{"compound": "IGZO (InGaZnO4)", "space_group": "P2/m, No. 10", "system": "Hf_In–Vac_Ga, Ga and Zn ordered in rows, charge -1, spin 1/2, on the In site with 6 O at a mean 2.19 Å, about C1 symmetry, nucleus: O with 2 Ga at 1.90 to 1.91 Å and 1 Zn at 1.99 Å, 2.61 Å from the atom with the most spin", "method": "r2SCAN on HSE06 geometries", "remark": "in a test radical the isotropic part was over 25% off the all-electron value", "¹⁷O Fermi contact term [MHz]": -5.11, "¹⁷O dipolar hyperfine coupling T (A∥ = a_iso + 2T) [MHz]": -6.83}
{"compound": "amorphous indium gallium zinc oxide with an atomic ratio of In:Ga:Zn = 1:3:2", "system": "Ga atom (bonded to 5 O; to 4 O without the defect; 3.64 Å from the defect) at an O vacancy (charge 0; the missing O was bonded to 2 In and 1 Ga; nearest metals Ga at 1.6 Å, In at 1.7 Å, In at 2.2 Å, Zn at 2.7 Å and Ga at 2.7 Å)", "method": "HSE06 on r2SCAN geometries", "remark": "such values missed their lab check; a learned potential made the glass", "NQCC C_Q for Ga-71 [MHz]": 26.5}
{"compound": "free pair of neutral sodium and chlorine atoms", "system": "lowest-energy state found, with respect to the isolated atoms", "method": "scalar-relativistic CCSD(T)", "remark": "not checked against measurements", "interaction energy at a separation of 0.9 Å [eV]": 68.18, "interaction energy at a separation of 1 Å [eV]": 46.26, "interaction energy at a separation of 1.1 Å [eV]": 32.38, "interaction energy at a separation of 1.2 Å [eV]": 22.79, "interaction energy at a separation of 1.3 Å [eV]": 15.51, "interaction energy at a separation of 1.4 Å [eV]": 9.791}
{"compound": "Gd–Ti co-doped polar o-phase HfO2 (Pca2_1) with Gd on 12.5% and Ti on 6.25% of cation sites, compensated by vacancies on 3.12% of O sites", "system": "zero stress, one Hf26Gd4Ti2O62 special quasirandom structure (SQS)", "method": "r2SCAN meta-GGA", "remark": "the polar phase is strongly distorted", "mean static dielectric constant at fixed strain": 23.9, "static dielectric constant along the long a axis at fixed strain": 20.8, "low-frequency dielectric constant along [010], clamped cell": 25.0, "static dielectric constant parallel to the polarization axis c at constant strain": 26.0}
{"compound": "gas-phase bond fission of WHCl4 yielding WHCl3 + Cl", "method": "CCSD(T)//ωB97X-D3(BJ)", "remark": "not checked against measurements", "0 K bond dissociation energy [eV]": 2.85}
{"compound": "α-cristobalite SiO2(101) with 2.4 OSiMe3 and 2.4 OH per nm²", "system": "recoil ejection of H from the surface, hydrogen at the very top of the slab, attached through 1 H–C bond, recoiling perpendicularly outward, 0 K, 1.63 nm² cell", "method": "r2SCAN molecular dynamics", "remark": "not checked against measurements", "estimated residual outward kinetic energy of H after escape, for a recoil energy of 5.152 eV [eV]": 0.20, "estimated residual outward kinetic energy of H after escape, for a recoil energy of 7.01 eV [eV]": 2.09}
{"compound": "4H-silicon carbide", "system": "F_C–Vac_Si, Si at the h site, C at the k site, total moment 1 μB for q = -2 and 0 μB for q = -3, metastable geometry for q = -3", "method": "HSE06 hybrid DFT", "(2−/3−) CTL above the VBM [eV]": 2.86, "(2−/3−) CTL below the CBM [eV]": 0.28}
{"compound": "reaction Rh(acac)(CO)2* → Rh(CH3C(O)CHC(CH2)O)(CO)2* + H* on Rh(111) precovered with 23.5 B per nm²", "system": "1.57 nm² cell, acac: acetylacetonate", "method": "rev-vdW-DF2", "remark": "this method missed its lab check on clean surfaces' barriers; the layer has a lower arrangement that the search missed; the barrier may be too high, as the path starts above the reactants' lowest state; the surface itself rearranges; the search may have missed a lower arrangement of the layer", "energy of the activated complex relative to the reactant in the gas phase [eV]": -1.57, "transition-state destabilization relative to the clean surface, both energies referenced to the gas (positive = less stable) [eV]": 1.35}
{"compound": "CuAu-I ordered InGaAs2", "space_group": "P-4m2", "system": "O on As's site, In and Ga in alternate (001) planes (the real alloy is mostly random), charge +1, Cs symmetry, local vibrational mode: the highest of 2, mainly a stretch of Ga-O", "method": "r2SCAN meta-GGA", "isotopic shift in harmonic frequency when the defect's ¹⁶O is replaced by ¹⁸O [cm^-1]": -23.5}
{"compound": "hcp Ru(0001) / AlAu2-terminated P21/m AuAl(101) junction", "system": "sequence from the lowest layer up, 10:2 near-coincidence of surface cells, strains within 2.7%, 8° rotation between one crystal's close-packed rows and the next's", "method": "r2SCAN + Landauer transport", "remark": "this method missed its lab check on sharp joins of pure metals; an idealized interface; may not be converged", "areal resistance [fΩ m²]": 2.25, "electron reflection coefficient R (mean), bottom Ru side incidence [%]": 82.5, "average electron reflection probability on incidence from the upper AuAl [%]": 50.0, "Landauer conductance per unit cross-sectional area [×10¹⁵ S/m²]": 0.2944}
{"compound": "wurtzite gallium nitride", "space_group": "P63mc, No. 186", "system": "Mo_Ga center, μ_tot(q = +2) = 1 μB, μ_tot(q = +1) = 2 μB", "method": "HISS", "remark": "such values missed their lab check", "vertical emission energy for recombination of a conduction band electron with the defect in charge state +2 [eV]": 1.96, "optical ionization energy (vertical) for electron detrapping from charge +1 [eV]": 3.39, "Eem for hole capture at q = +1 (vertical, if radiative) [eV]": 0.67, "vertical photoionisation energy for hole release from charge state +2 [eV]": 2.10}
{"compound": "In2O3 in the amorphous phase", "system": "In atom (with a share of the trapped electrons; neighbours O at 2.17, 2.25, 2.26 and 2.33 Å; nearest metal In at 3.12 Å; 1.92 Å from the defect) at an O vacancy (charge 0; the missing O was bonded to 3 In; nearest metals In at 1.9 Å, In at 2.4 Å, In at 3.1 Å, In at 3.7 Å and In at 3.8 Å)", "method": "HSE06 on r2SCAN geometries", "remark": "such values missed their lab check, which had only other elements; a learned potential made the glass; the structure isn't a minimum in HSE06; it may ionize in a larger cell; includes a lasting rearrangement of the glass", "¹¹⁵In nuclear quadrupole coupling constant (C_Q) [MHz]": 192, "quadrupolar asymmetry parameter ηQ": 0.76}
{"compound": "CNH2 adsorbed on Si-terminated TaSi2(10-12)", "method": "rev-vdW-DF2", "remark": "the surface itself rearranges", "shortest adsorbate-to-substrate C–Si bond distance [angstrom]": 1.85, "shortest adsorbate-to-substrate C–Ta bond distance [angstrom]": 2.17, "shortest adsorbate-to-substrate N–Ta bond distance [angstrom]": 2.33, "C–N bond distance in the adsorbate [angstrom]": 1.41, "N–H bond distance in the adsorbate [angstrom]": 1.02}
{"compound": "aqueous acid attack by H3O⁺ on cluster-modeled InN (InCl2(H2O)-NH2) with hydrolytic In-N bond rupture", "system": "microsolvated by 3 additional H2O, c(etchant) = 1 mol/L, bond hydrolysis", "method": "ωB97M-V/SMD//B3LYP-D4", "remark": "this method missed its lab check; the metal has fewer neighbors than in many solids, so may react far more easily than its film; the metal may hold too few waters; ωB97M-V's barriers on metals are below measured ones", "gas-phase electronic contribution to ΔG‡ at 25 °C [kJ mol⁻¹]": 62.2, "continuum solvation component of the Gibbs free energy barrier at 25 °C [kJ mol⁻¹]": 2.7, "ZPE correction to the activation free energy at 25 °C [kJ mol⁻¹]": -4.2, "ΔH_therm contribution to ΔG‡(25 °C) [kJ mol⁻¹]": -1.4, "entropic barrier −TΔS‡ at 25 °C [kJ mol⁻¹]": 2.9}
{"compound": "O3 on an aminated monoclinic HfO2(001) slab with 3.8 bridging NH2 and 3.8 bridging OH per nm²", "system": "coverage 0.95 per nm², reacted: split into O2H (with H from the surface, on Hf) and NOH2 (with NH2 from the surface, unbound), 1 O-O bond opened", "method": "HSE06-D3//r2SCAN+rVV10", "remark": "not checked against measurements; the surface is metastable, as it has a lower form; other products may be lower", "adsorption energy with surface reaction, referenced to the gas-phase molecule (exothermic negative) [eV]": -1.23}
{"compound": "the gas-phase ion-pair formation e⁻ + Mo(allyl)(CO) → Mo(allyl)⁻ + CO⁺ + e⁻", "method": "CCSD(T)//ωB97X-D3(BJ)", "remark": "not checked against measurements; some of this molecule's thresholds have a large triples correction; a ground state's spin is unsure", "thermochemical threshold Eth(0 K) [eV]": 14.89}
{"compound": "hydroxylated α-Al2O3(0001) surface with 15.3 bridging OH groups per nm²", "system": "Ga atom (bonded to 3 Cl, and to O of the surface) of intact adsorbed GaCl3, coverage 0.73 × 10¹⁴ cm⁻²", "method": "r2SCAN on r2SCAN+rVV10 geometries", "Ga Bader charge (ground state) [e]": 1.68, "final-state partial charge on Ga from Bader analysis, including the charge of the core hole [e]": 1.99, "ΔN_Bader of the adsorbate (core-hole state minus ground state, overestimates charge transfer)": 0.19}
{"compound": "the reaction CH3C(CH2)OH* → CH3C(CH)OH* + H* on Cu(111)", "method": "RPBE//rev-vdW-DF2", "remark": "the reactant is unbound in this method, so this means little", "reaction barrier measured from the adsorbed reactant [eV]": 1.34}
{"compound": "CoSi2", "space_group": "Fm-3m", "system": "free-standing 3.07 nm thick (111) film, 30 atomic layers, both faces Si-terminated and cut 0.77 Å above the next Co layer", "method": "r2SCAN meta-GGA", "remark": "not checked against measurements", "energy per atom relative to the bulk crystal at 0 K [eV per atom]": 0.086, "effective surface energy γ_eff at 0 K (excess energy per nominal area) [J m-2]": 1.69}
{"compound": "the gas-phase ion-pair formation e⁻ + ZnMeF → ZnF⁻ + CH3⁺ + e⁻", "method": "PBE0-D3(BJ)//ωB97X-D3(BJ)", "remark": "not checked against measurements", "thermochemical threshold Eth(0 K) [eV]": 11.28}
{"compound": "La11Ni4In9", "space_group": "Cmmm", "system": "r2SCAN structure, axes c < a < b", "method": "DFT (PBEsol)", "Fermi velocity averaged over the Fermi surface [×10⁵ m/s]": 2.77}
{"compound": "gas-phase dissociative ionization e⁻ + Ir(C5Me5)(CO) → Ir(C5Me5) + CO⁺ + 2 e⁻", "method": "ωB97M-V//ωB97X-D3(BJ)", "remark": "not checked against measurements; a ground state's spin is unsure", "thermochemical threshold Eth(0 K) [eV]": 17.00}
{"compound": "SiHCl3* → SiHCl2* + Cl* on Ni/Si-terminated NiSi(111)", "method": "rev-vdW-DF2", "remark": "a lower path, on which other bonds change too, may exist", "Cl–Si distance in the transition state, breaking bond [angstrom]": 2.31, "imaginary frequency of the transition state (magnitude, rigid slab) [cm^-1]": 204, "q_Bader(ads) at the TS [e]": -0.25, "ZPE correction to the forward barrier [eV]": -0.06}
{"compound": "rhodium silicide (RhSi)", "space_group": "P213, No. 198", "system": "Vac_Si center", "method": "r2SCAN meta-GGA", "ΔV_rel, 216-site supercell [Å3]": -2.1, "shortest vacancy–Rh distance [angstrom]": 2.53}